DFT results

Crystal	Symmetry	Method	Remark	Alloy formation enthalpy from the P-3m1 parent compounds La2O3 and Y2O3 [meV/atom]
LaY3O6	#8	LDA	doubtful: it includes the strain energy of another functional's geometry	17.82
La3YO6	#8	MS-PBEl	doubtful: it includes the strain energy of another functional's geometry	16.70